Computed values

Within BEEF-vdW on rev-vdW-DF2 geometries, an ordered monolayer of the amine C6H7N (R-NH2 → RNH2*, R = phenyl) on bare (110)-oriented copper surface (grafting density 3.72 molecules/nm², 1 per simulation cell) (remark: this kind of calculation missed its lab check; such changes were mostly too negative; a thicker slab binds a little more weakly) is found to have a work function shift ΔΦ on coating of -1.52 eV.
Within harmonic transition-state theory on r2SCAN+rVV10//rev-vdW-DF2, the dissociation of adsorbed HCOOH into adsorbed HCO and adsorbed OH on Mo(321) bearing 1.8 acetylacetonate ligands per nm² (1.67 nm² cell, acac: acetylacetonate) (remark: the same calculation in rev-vdW-DF2 missed its lab check on clean surfaces' barriers; the layer has a lower arrangement that the search missed) is found to have a log10 kf(200 °C) in s⁻¹ of 9.9, a log10 kf(300 °C) in s⁻¹ of 10.4, a log10 kf(400 °C) in s⁻¹ of 10.8 and a log10 of the reverse reaction rate per site in s⁻¹ at unit coverages and 300 °C of -7.5.
Within transition-state theory on HSE06-D3(BJ)//r2SCAN+rVV10, the reaction AsH3(g) → AsH2* + H* (dissociative adsorption; AsH2 goes to the Ge atom and H to the Sn atom) at the two atoms of one dimer (bare Ge and bare Sn) on otherwise hydrogen-covered germanium (001)-(2×1) surface (cell cross-section 2.56 nm² parallel to the surface) (remark: r2SCAN+rVV10 missed its lab check on barriers; a lower path may exist) is found to have a log₁₀ of the rate of crossing the barrier from the gas, per free site, in s⁻¹, at p = 1 Torr and T = 300 °C of 2.3, a log₁₀ of the rate of crossing the barrier from the gas, per free site, in s⁻¹, at p = 1 Torr and T = 400 °C of 2.3, a log₁₀ of the rate of crossing the barrier from the gas, per free site, in s⁻¹, at p = 1 Torr and T = 500 °C of 2.3, a log10 of the rate coefficient in s⁻¹ for crossing the barrier out of the adsorbed state at 300 °C of 4.9, a log10 of the rate coefficient in s⁻¹ for crossing the barrier out of the adsorbed state at 400 °C of 6.0 and a log10 of the rate coefficient in s⁻¹ for crossing the barrier out of the adsorbed state at 500 °C of 6.8.
Within ωB97X-D3(BJ), the transition state of the gas-phase oxidative addition Pt(CH3)2(cod) + CH3CH2I → Pt(C2H5)(CH3)2(cod)I (singlet path; cod: 1,5-cyclooctadiene) is found to have a length of the C-I bond being cleaved of 2.49 Å, a breaking-bond C-I MBO of 0.62, a forming Pt–C bond length of 2.43 Å, a Mayer bond order of the forming Pt-C bond of 0.41, a forming Pt–I bond length of 2.64 Å and a Mayer bond order of the forming Pt-I bond of 0.54.
Within harmonic transition-state theory on rev-vdW-DF2, the reaction AlH(CH3)2* → Al(CH3)2* + H* on Al/Rh-terminated RhAl(110) precovered with 3.0 CH2CHCH2 per nm² (1.01 nm² cell) (remark: this method missed its lab check on clean surfaces' barriers) is found to have a log10 kf(200 °C) in s⁻¹ of 11.7, a log10 kf(300 °C) in s⁻¹ of 11.9, a log10 kf(400 °C) in s⁻¹ of 12.1, a log10 of the reverse reaction rate per site in s⁻¹ at unit coverages and 300 °C of 10.3 and a decadic logarithm of the reactive sticking coefficient at 300 °C in the absence of blocking by the layer of 0.0.
Within PBEsol, a single Zn adatom on the Al(100) surface (remark: the same calculation in r2SCAN+rVV10 missed its lab check on barriers) is found to have a hopping barrier along the easiest diffusion direction of 0.708 eV and an exchange diffusion barrier with a surface atom of 0.378 eV.
Within r2SCAN, oxygen-site silicon in α-BeO (remark: this charge state isn't settled) is found to have an off-center distance of the Si dopant, charge state +6 of 1.59 Å, a distance between Si and its nearest neighbor Be in the +1 charge state of 2.06 Å and an off-center distance of the Si dopant, charge state +1 of 0.11 Å.
AbC BaC-stacked SnSSe on PtSe₂, with SnSSe ordered Se-Sn-S from the bottom (anion positions in capital letters, lowest plane first, strained to remove the lattice mismatch) was studied in HSE06 on r2SCAN+rVV10 geometries (remark: not checked against measurements), where its VBM energy at 0.33 of the way from Γ to K, with the vacuum level above the slab set to zero equals -6.415 eV, its contribution of layer 1 from the bottom to the valence band maximum equals 87 %, its contribution of layer 2 from the bottom to the valence band maximum equals 13 %, its M-point conduction-band minimum (CBM) measured from the upper-surface vacuum level equals -5.152 eV, its wavefunction weight on layer 1 from the bottom at the conduction band edge Ec equals 5 % and its wavefunction weight on layer 2 from the bottom at the conduction band edge Ec equals 95 %.
An O atom (bonded to 2 In and 1 Zn; to 2 In and 2 Zn without the defect; 2.43 Å from the defect) at an O vacancy holding two H (charge 0; as two H on metals; the missing O was bonded to 2 In and 2 Zn; nearest metals Zn at 1.9 Å, In at 2.2 Å, In at 2.5 Å, Zn at 2.7 Å and Zn at 3.6 Å) in amorphous oxide of In and Zn in the atomic ratio 1:5 was studied in LAK on r2SCAN geometries (remark: such values missed their lab check; a learned potential made the glass), where its oxygen-17 quadrupolar coupling C_Q equals 4.22 MHz.
Within RPBE//rev-vdW-DF2, the elementary step Si₂H₆* → 2 SiH₃* on a tetragonal MoSi₂(112) slab with Si termination and 19.4 Mo/nm² preadsorbed (1.24 nm² of surface per periodic cell) (remark: the surface itself rearranges; the layer rearranges into a lower form than its reference; the path may rise further; only an estimate, as no saddle converged; further bonds break past the saddle) is found to have an Ea,app (from the gas-phase reactant) of -2.30 eV.
an isolated Cl adatom on clean wurtzite ZnO(101̄0) was studied in rev-vdW-DF2 (remark: not checked against measurements), where its ΔE_ads from the free atom (negative = exothermic) equals -2.098 eV.
Within r2SCAN-D4/SMD//B3LYP-D4, the solution-phase reaction Si(OH)₃(SiH₂CH₃) + HF → SiH₃(CH₃) + SiF(OH)₃ (solvent: water) (1 mol dm⁻³ in pure water, undissociated forms, no explicit solvent) (remark: checked against only a few measurements; the continuum hydrates HF too weakly) is found to have a ΔrG(25 °C) of -164.8 kJ mol⁻¹.